r2SCAN+rVV10 predicts that ordered In0.5Al0.5Sb in P-4m2 has a magnetic moment of 0.00 Bohr magnetons per atom.
LDA gives tin dioxide in C2/m a magnetic moment of 0.00 Bohr magnetons per atom.
r²SCAN gives AlRhO3 in R-3 a magnetic moment of 0.00 Bohr magnetons per atom.
r²SCAN gives MgAuAl in F-43m a magnetic moment of 0.00 Bohr magnetons per atom.
r²SCAN gives Li2CaIn in Fm-3m a magnetic moment of 0.00 Bohr magnetons per atom.
r²SCAN predicts that HgSb2O6 in P-31m has a magnetic moment of 0.00 Bohr magnetons per atom.
r2SCAN+rVV10 predicts that Cs2HfTe3 in Cmcm has a magnetic moment of 0.00 Bohr magnetons per atom.
r2SCAN+rVV10 predicts that LiBiCl4 in P-1 has a magnetic moment of 0.00 Bohr magnetons per atom.
PBEsol predicts that NaLiY2O4 in C2 has a magnetic moment of 0.00 Bohr magnetons per atom.
r²SCAN predicts that lead metaniobate in C2/c has a magnetic moment of 0.00 Bohr magnetons per atom.
r2SCAN+rVV10 gives Mg3ZrHg5 in P4/mmm a magnetic moment of 0.00 Bohr magnetons per atom.
r2SCAN+rVV10 predicts that RaPb2F6 in Immm has a magnetic moment of 0.00 Bohr magnetons per atom.
r2SCAN+rVV10 gives BaBeCl4 in C2/m a magnetic moment of 0.00 Bohr magnetons per atom.
r²SCAN predicts that Nb6SnTe in Pm-3 has a magnetic moment of 0.00 Bohr magnetons per atom.
r²SCAN gives Sc2O2(OH)F in Pm a magnetic moment of 0.00 Bohr magnetons per atom.
r2SCAN+rVV10 gives Na2PbBi in Fm-3m a magnetic moment of 0.00 Bohr magnetons per atom.
r2SCAN+rVV10 predicts that BiZnSeBr3 in P3m1 has a magnetic moment of 0.00 Bohr magnetons per atom.
r2SCAN+D4 predicts that YSI in Pmmn has a magnetic moment of 0.00 Bohr magnetons per atom.
r2SCAN+rVV10 gives In7Te10 in R32 a magnetic moment of 0.00 Bohr magnetons per atom.
r²SCAN gives UBe16C9 in R-3m (remark: the magnetic order is undecided) a magnetic moment of 0.00 Bohr magnetons per atom.
r2SCAN+rVV10 gives CsBiTi2O6 in P4/mmm a magnetic moment of 0.00 Bohr magnetons per atom.
r2SCAN+rVV10 predicts that Sc2Cr2Se3S3 in R3 has a magnetic moment of 0.60 Bohr magnetons per atom.
optB86b-vdW gives Ta3NbC2S4 in P3m1 a magnetic moment of 0.00 Bohr magnetons per atom.
PBE+U predicts that Li3FeF6 in R3 has a magnetic moment of 0.00 Bohr magnetons per atom.
r2SCAN+rVV10 gives AlWO4 in C2/m a magnetic moment of 0.00 Bohr magnetons per atom.
r²SCAN gives ordered Cs0.5K0.5Au in Fm-3m a magnetic moment of 0.00 Bohr magnetons per atom.
vdW-DF3-opt2 predicts that ZnAsS3 in C2/m has a magnetic moment of 0.00 Bohr magnetons per atom.
PBE predicts that LaPd2H7 in P4/mmm has a magnetic moment of 0.00 Bohr magnetons per atom.
r²SCAN gives Li5N2H2Br in I4/mmm a magnetic moment of 0.00 Bohr magnetons per atom.
r²SCAN gives RbSrBiO3 in P-3 a magnetic moment of 0.00 Bohr magnetons per atom.
r²SCAN gives Ba2YPaO6 in R-3 a magnetic moment of 0.00 Bohr magnetons per atom.
r²SCAN gives BaPt2B2 in I4/mmm a magnetic moment of 0.00 Bohr magnetons per atom.